DFT results

Compound	Symmetry	Case	Theory	Remark	Isotropic hyperfine interaction with the oxygen-17 nucleus [MHz]	¹⁷O anisotropic HFCC A_aniso (A∥ = A_iso + 2A_aniso) [MHz]	Nuclear quadrupole coupling constant of ¹⁷O [MHz]	net unpaired spin inside the atomic Voronoi polyhedron [electrons]
alpha-Al2O3	R-3c	substitutional Zn impurity at the Al site next to a substitutional C impurity at the O site (Zn_Al–C_O), charge -1, spin 1, about C1 symmetry, nucleus: O with 4 Al at 1.84 to 1.97 Å, 2.71 Å from the atom with the most spin	PBEsol on HSE06 geometries	-	-12.9	-3.47	2.01	0.046
monoclinic HfO2	P2_1/c	Cu in an interstitial position next to a substitutional La impurity at the Hf site (Cu_i–La_Hf), charge -1, spin 1/2, about C1 symmetry, nucleus: O with 1 Cu at 1.94 Å, 2 Hf at 2.09 to 2.10 Å and 1 La at 2.42 Å, 1.94 Å from the atom with the most spin	PBEsol on HSE06 geometries	this charge is never the stable one	-23.3	-12.7	3.07	0.081